Computed values

Q: What does HSE06 (partly with r2SCAN force constants) + T-matrix and Boltzmann transport give for the Sn<sub>C</sub> defect in 4H-SiC (4H polytype, hexagonal C site, neutral charge state, orientationally averaged) (remark: the same calculation in r2SCAN missed its lab check; from a small supercell, whose images affect the defect strongly)?
A: The defect density required to reduce the lattice thermal conductivity by 10% at 300 K is 9.9e+17 cm⁻³ and the defect density required to reduce the lattice thermal conductivity by 50% at 300 K is 3.1e+19 cm⁻³.